HSE06 run on monoclinic KGa2UCl8 in No. 10 finished: calculated energy band gap = 1.58 eV
r²SCAN+rVV10 run on hexagonal BiTeI in No. 186 finished: calculated energy band gap = 1.48 eV [experimental value: BiTeI (P3m1): optical gap 0.46 eV (light polarised E parallel to c, possibly direct transition)]
GW (G0W0@r²SCAN) run on tetragonal MgBeSn2As4 in No. 82 finished: calculated energy band gap = 1.41 eV
r2SCAN run on orthorhombic V12Ga3Sb in No. 47 finished: calculated energy band gap = 0.00 eV
r²SCAN+rVV10 run on monoclinic MgIBr in No. 12 finished: calculated energy band gap = 4.38 eV
r2SCAN run on cubic ScMgZrAl in No. 216 finished: calculated energy band gap = 0.00 eV
HSE06 run on ZnBeSe2 in Pmn21 finished: calculated energy band gap = 3.37 eV
HSE06 run on trigonal Rb3Li2MgF9 in No. 164 finished: calculated energy band gap = 0.00 eV